First-principles data

crystal & symmetry & system & method & result \\
\hline
Cd1 Cu2 S1 Se3 Si1(010) slab & Cm, no. 8 & 4.0 Å thick layer & HSE06 & specific surface energy 0.37 J/m² \\
Fe3 Ni7 Pt2 & P$\bar{4}$m2, no. 115 & - & EAM (force field) & c$_{44}$ 104.4 GPa; Poisson's ratio ν$_H$ in the Hill approximation 0.347 \\